Computed values

- adsorbed Ga monomer on clean NiSi(010) (Miller indices referred to the Pnma cell with shortest edge b): r²SCAN+rVV10 (remark: probably depends on the cell's size; the thin slab distorts; the surface is metastable, as it has a lower form) d(ad–Si), shortest, most stable site 2.42 Å, had at the global-minimum site (zero at the clean surface's outermost atom) 1.07 Å, Bader charge at the preferred adsorption site 0.28 e, adatom local spin magnetic moment, magnitude, by Hirshfeld analysis at the energetically most favourable site 0.00 Bohr magnetons